Computed values

Calculations on an Ag substitutional on Ru (Ag$_\text{Ru}$) in TbRuGa$_{3}$ [Pm$\bar{3}$m] (1/6 substitution) with r²SCAN (remark: doubtful: the cells may be in different spin or electronic states, so their differences needn't come from the stated change) yield an energy of substitution of -0.1 eV.